First-principles data

## amorphous In-Ga-Zn oxide (In:Ga:Zn = 10:1:1), H atom (neighbours In at 1.73 Å (which has 3 O); nearest O at 2.56 and 3.03 Å) at an O vacancy holding one H (charge +1; as H on metal; the missing O was bonded to 4 In; nearest metals In at 2.0 Å, In at 2.5 Å, In at 2.6 Å, In at 3.4 Å and In at 4.2 Å)
LAK on r²SCAN geometries results
remark: such values missed their lab check, which had only other elements; a learned potential made the glass
²H quadrupolar coupling constant (C_Q): 0.064 MHz
ηQ: 0.02

## Pd (palladium) (space group Fm-3m), vacancy-trapped phosphorus, vacancies in thermal equilibrium, P2 partial pressure of 1 bar, neglecting compound formation
RPBE on rescaled r²SCAN geometries results
remark: not checked against measurements; run without spin, though r2SCAN would give the crystal moments; beyond the dilute limit, so only a formal value
base-10 logarithm of the solid solubility of phosphorus at 100 °C in atoms per matrix atom: 17.4
base-10 logarithm of the solid solubility of phosphorus at 400 °C in atoms per matrix atom: 8.3
base-10 logarithm of the solid solubility of phosphorus at 800 °C in atoms per matrix atom: 4.1